First-principles data

According to LAK on r2SCAN geometries, an O atom (bonded to 1 Ga and 3 Zn; 3.28 Å from the defect) at an O vacancy holding one H (charge +1; as H on metal; the missing O was bonded to 3 In and 1 Zn; nearest metals Zn at 1.8 Å, In at 2.1 Å, In at 2.5 Å, In at 2.6 Å and Zn at 3.6 Å) in amorphous multicomponent oxide with In, Ga and Zn cations in a mole ratio of 3:1:2 (remark: such values missed their lab check; a learned potential made the glass) has a ¹⁷O quadrupole coupling constant (C_Q) of -1.84 MHz.
At the LAK on r2SCAN geometries level, an O atom (bonded to 2 Ga and 1 Zn; 3.72 Å from the defect) at interstitial H (charge -1; as H on metal; nearest metals Zn at 1.6 Å, Zn at 1.8 Å, In at 2.7 Å, Zn at 3.2 Å and Zn at 3.6 Å) in InGaZnO4 (amorphous, quench rate = 270 K/ps) (remark: such values missed their lab check; a learned potential made the glass; the structure isn't a minimum in HSE06; usually not the lowest form at this charge) shows a ¹⁷O quadrupole coupling constant (C_Q) of 4.73 MHz.
At the r2SCAN meta-GGA level, an O atom (bonded to 2 In and 1 Ga; 3.63 Å from the defect) at interstitial H (charge +1; as a hydroxyl; nearest metals In at 2.5 Å, In at 2.7 Å, In at 2.7 Å, In at 2.9 Å and In at 3.0 Å) in amorphous ternary oxide containing indium and gallium in a mole ratio of 3 to 1 (remark: such values missed their lab check; a learned potential made the glass; includes a lasting rearrangement of the glass) shows a ¹⁷O quadrupole coupling constant (C_Q) of 5.35 MHz and an EFG asymmetry parameter η of 0.06.
According to LAK on r2SCAN geometries, an O atom (bonded to 2 In and 2 Zn at 1.98 to 2.17 Å) in amorphous multicomponent oxide with In, Ga and Zn cations in a mole ratio of 5:1:3 (defect-free, quenched sample 2) (remark: such values missed their lab check; a learned potential made the glass) has a ¹⁷O quadrupole coupling constant (C_Q) of -0.76 MHz.
At the LAK on r2SCAN geometries level, an O atom (bonded to 1 In and 3 Zn; 3.27 Å from the defect) at an O vacancy (charge +2; the missing O was bonded to 3 In; nearest metals In at 2.1 Å, In at 2.3 Å, In at 2.9 Å, Zn at 2.9 Å and Zn at 3.1 Å) in amorphous In-Zn oxide (In:Zn = 1:5) (remark: such values missed their lab check; a learned potential made the glass; includes a lasting rearrangement of the glass) shows a ¹⁷O quadrupole coupling constant (C_Q) of 1.62 MHz.
According to LAK on r2SCAN geometries, an O atom (bonded to 2 In and 1 Ga; 3.16 Å from the defect) at an O vacancy (charge +2; the missing O was bonded to 2 In and 2 Ga; nearest metals Ga at 2.0 Å, In at 2.4 Å, In at 3.0 Å, Ga at 3.1 Å and In at 3.3 Å) in amorphous ternary oxide containing indium and gallium in a mole ratio of 1 to 5 (remark: such values missed their lab check; a learned potential made the glass; includes a lasting rearrangement of the glass) has a ¹⁷O quadrupole coupling constant (C_Q) of 4.37 MHz.
According to LAK on r2SCAN geometries, an O atom (bonded to 2 In, 1 Ga and 1 Zn at 1.93 to 2.22 Å) in amorphous multicomponent oxide with In, Ga and Zn cations in a mole ratio of 5:1:6 (defect-free, quenched sample 3) (remark: such values missed their lab check; a learned potential made the glass; the sign means little, as η is near 1) has a ¹⁷O quadrupole coupling constant (C_Q) of 1.88 MHz.
According to r2SCAN meta-GGA, an O atom (bonded to 1 In, 1 Ga and 1 Zn; 3.24 Å from the defect) at an O vacancy holding one H (charge -1; as H on metal; the missing O was bonded to 1 In and 2 Ga; nearest metals Ga at 1.5 Å, Ga at 1.7 Å, In at 2.7 Å, Zn at 3.1 Å and In at 3.5 Å) in amorphous multicomponent oxide with In, Ga and Zn cations in a mole ratio of 1:3:2 (remark: such values missed their lab check; a learned potential made the glass; metals trap two of the electrons, and in HSE06 such forms are almost never as stable as charge +1) has a ¹⁷O quadrupole coupling constant (C_Q) of 4.70 MHz and an EFG asymmetry parameter η of 0.64.